Simulation summary

Within r2SCAN, an O atom (bonded to 1 In and 2 Ga; 3.15 Å from the defect) at an O vacancy (charge +2; the missing O was bonded to 2 Ga and 1 Zn; nearest metals Ga at 1.9 Å, Zn at 1.9 Å, Ga at 2.0 Å, Zn at 3.2 Å and Zn at 3.3 Å) in amorphous InGaZnO4 (cooled at 3 K/ps) (remark: not checked against measurements; a learned potential made the glass; without the cell's charged background, about 0.2 eV higher per unit of positive charge; with the core hole its sign may differ) is found to have an initial-state oxygen 1s core-electron binding energy minus its mean value in the film without defects of 0.09 eV and an initial-state ΔBE(O 1s) vs. the same atom without the defect of -0.41 eV.